Calculated properties

Calculations on an O atom (bonded to 1 In and 3 Zn at 1.93 to 2.22 Å) in amorphous indium gallium zinc oxide with an atomic ratio of In:Ga:Zn = 3:1:2 (quenched structure 6, no defects) with r²SCAN with semicore states (remark: such values missed their lab check; a learned potential made the glass) yield an electric quadrupole coupling constant C_Q of the O-17 nucleus of -2.41 MHz.
With scalar-relativistic r²SCAN, we obtain for the isolated neutral Rh–Hf diatomic system (lowest-energy state found, with respect to the isolated atoms) (remark: not checked against measurements; lacks spin-orbit coupling, which matters here) a potential energy of interaction with the atoms 1.1 Å apart of 127.1 eV, a potential energy of interaction with the atoms 1.2 Å apart of 75.19 eV, a potential energy of interaction with the atoms 1.3 Å apart of 43.38 eV, a potential energy of interaction with the atoms 1.4 Å apart of 23.56 eV, a potential energy of interaction with the atoms 1.5 Å apart of 11.31 eV and a potential energy of interaction with the atoms 1.6 Å apart of 3.843 eV.
With scalar-relativistic LDA, we obtain for the isolated neutral V–As diatomic system (lowest-energy spin-unrestricted solution found) (remark: unlike r2SCAN's) an excess of α over β electrons at an interatomic distance of 1 Å of 0.00, an excess of α over β electrons at an interatomic distance of 1.1 Å of 2 and an excess of α over β electrons at an interatomic distance of 1.5 Å of 2.
With RPBE, we obtain for interstitial C at the Σ7 (321)[-111] symmetric tilt grain boundary in CsCl-type NiAl (one solute per 0.92 nm² of boundary area) (remark: not checked against measurements) a change in Griffith work of interfacial separation per solute atom (Rice-Wang, negative if embrittling), solute at the energetically preferred site on either fracture surface of 0.05 eV.